Computed values

* tetragonal aluminium monoxycarbide in P-4m2: r2SCAN mean on-site interatomic force constant (IFC) for Al 286 N/m, mean on-site interatomic force constant (IFC) for C 376 N/m, mean on-site interatomic force constant (IFC) for O 188 N/m
* tetragonal CrGeNbO$_6$ in P4$_2$nm: r²SCAN+U mean on-site interatomic force constant (IFC) for Cr 343 N/m, mean on-site interatomic force constant (IFC) for Ge 381 N/m, mean on-site interatomic force constant (IFC) for Nb 439 N/m, mean on-site interatomic force constant (IFC) for O 249 N/m
* tetragonal BaGa$_2$Se$_4$ in I422: r²SCAN+rVV10 mean on-site interatomic force constant (IFC) for Ba 60 N/m, mean on-site interatomic force constant (IFC) for Ga 161 N/m, mean on-site interatomic force constant (IFC) for Se 114 N/m
* MgNi4O8 in R-3m: r²SCAN+U mean on-site interatomic force constant (IFC) for Mg 209 N/m, mean on-site interatomic force constant (IFC) for Ni 496 N/m, mean on-site interatomic force constant (IFC) for O 260 N/m
* Ba4HfRu3O12 in R-3m: r2SCAN mean on-site interatomic force constant (IFC) for Ba 80 N/m, mean on-site interatomic force constant (IFC) for Hf 324 N/m, mean on-site interatomic force constant (IFC) for Ru 534 N/m, mean on-site interatomic force constant (IFC) for O 171 N/m
* Sr2Ti2As2OF2 in I4/mmm: r2SCAN mean on-site interatomic force constant (IFC) for Sr 99 N/m, mean on-site interatomic force constant (IFC) for Ti 159 N/m, mean on-site interatomic force constant (IFC) for As 114 N/m, mean on-site interatomic force constant (IFC) for O 192 N/m, mean on-site interatomic force constant (IFC) for F 78 N/m
* cryolite (sodium aluminum hexafluoride): r2SCAN mean on-site interatomic force constant (IFC) for Na 61 N/m, mean on-site interatomic force constant (IFC) for Al 408 N/m, mean on-site interatomic force constant (IFC) for F 130 N/m
* rhombohedral Mg$_3$Al$_2$Se$_6$ in R3: r²SCAN+rVV10 mean on-site interatomic force constant (IFC) for Mg 105 N/m, mean on-site interatomic force constant (IFC) for Al 165 N/m, mean on-site interatomic force constant (IFC) for Se 125 N/m
* triclinic ZnInAlTe$_2$Se$_2$ in P1: r²SCAN+rVV10 mean on-site interatomic force constant (IFC) for Zn 86 N/m, mean on-site interatomic force constant (IFC) for In 130 N/m, mean on-site interatomic force constant (IFC) for Al 151 N/m, mean on-site interatomic force constant (IFC) for Te 115 N/m, mean on-site interatomic force constant (IFC) for Se 120 N/m
* hexagonal HfFe$_6$Ge$_6$ in P6/mmm: r2SCAN mean on-site interatomic force constant (IFC) for Hf 144 N/m, mean on-site interatomic force constant (IFC) for Fe 170 N/m, mean on-site interatomic force constant (IFC) for Ge 139 N/m
* orthorhombic Sr$_3$InP$_3$ in Pnma: r²SCAN+rVV10 mean on-site interatomic force constant (IFC) for Sr 76 N/m, mean on-site interatomic force constant (IFC) for In 124 N/m, mean on-site interatomic force constant (IFC) for P 98 N/m
* monoclinic Tl$_2$PbZrS$_4$ in C2/c: r²SCAN+rVV10 mean on-site interatomic force constant (IFC) for Tl 29 N/m, mean on-site interatomic force constant (IFC) for Pb 60 N/m, mean on-site interatomic force constant (IFC) for Zr 144 N/m, mean on-site interatomic force constant (IFC) for S 86 N/m